Simulation summary

Task: estimate the OFR2 result for HfZr3N4 (P-6m2).
Answer: mean density of states in a window of roughly ±0.4 eV centred on EF 0.268 states/eV per atom

Q: What does PBEsol+DMFT give for FeSi2 (Fm-3m)?
A: The maximum long-time d-shell magnetic moment in the paramagnetic phase is 0.289 μ_B, the largest instantaneous d-shell magnetic moment is 1.602 μ_B and the effective mass enhancement is 1.333.